Task: estimate the r2SCAN meta-GGA result for hexagonal LaMgSnH (P-6m2).
Answer: formation energy -0.7 eV per atom

Task: estimate the r2SCAN meta-GGA result for hexagonal SrHg5 (P6/mmm).
Answer: formation energy -0.2 eV per atom

Q: What does r²SCAN+rVV10 give for CuAuBr4 (I-4)?
A: The formation energy is -0.3 eV per atom.

Task: estimate the r2SCAN meta-GGA result for bütschliite K2Ca(CO3)2.
Answer: formation energy -2.2 eV per atom